Computed values

Compound	Symmetry	System	Method	Remark	Result
scission of surface-bound CNH into surface-bound NH and a carbon adatom on the Al/Ru termination of RuAl(110)	-	-	RPBE//rev-vdW-DF2	not checked against measurements	reaction energy relative to isolated adsorbed species, without coadsorbate interactions -0.36 eV
monoclinic HfO2	P21/c	Pd_Hf center, charge +2, spin 1, about C1 symmetry, nucleus: O with 1 Pd at 2.00 Å and 2 Hf at 2.29 to 2.39 Å, with the most spin	HSE06	-	smallest-magnitude principal value of the ¹⁷O hyperfine tensor 28.2 MHz; ¹⁷O principal hyperfine coupling constant (middle by magnitude) 31.7 MHz; largest-magnitude principal value of the ¹⁷O hyperfine tensor -155 MHz; core-polarization contribution to the ¹⁷O isotropic hyperfine coupling constant 56.9 MHz
a (001) superlattice of perovskite BaTiO3 and BaZrO3	-	1 and 1 cation planes in turn, stress-free, space group Amm2	r²SCAN+rVV10	not checked against measurements	effective co-ordination number of titanium 4.4; largest deviation of Ti from its ideal lattice site 0.24 Å; average distance from Zr to its bonded neighbors 2.088 Å; shortest Zr–ligand distance 2.064 Å; effective co-ordination number of zirconium 6; largest deviation of Zr from its ideal lattice site 0.06 Å
otherwise clean Ge(001)-2×1	-	reaction SbH* → Sb* + H* (decomposition of an adsorbed fragment; the group's H moves to a surface Ge atom that is two bonds from its site) bridging the two atoms of one dimer (Ge and Ge), 2.56 nm² cell	HSE06-D3(BJ)//r²SCAN+rVV10	r2SCAN+rVV10 missed its lab check on barriers	activation energy 0.88 eV; energy barrier of the reverse step 0.67 eV